Calculations on the gas-phase abstraction AlH(CH3)2 + Br → AlH(CH2)(CH3) + HBr with transition-state theory with Eckart tunneling on r²SCAN-D4//ωB97X-D3(BJ) (remark: the pair may be trapped as a complex) yield a log10 of the high-pressure-limit rate constant (cm³ molecule⁻¹ s⁻¹) at 100 °C of -12.7, a log10 of the high-pressure-limit rate constant (cm³ molecule⁻¹ s⁻¹) at 200 °C of -12.2, a log10 of the high-pressure-limit rate constant (cm³ molecule⁻¹ s⁻¹) at 300 °C of -11.9 and a log10 of the high-pressure-limit rate constant (cm³ molecule⁻¹ s⁻¹) at 400 °C of -11.6.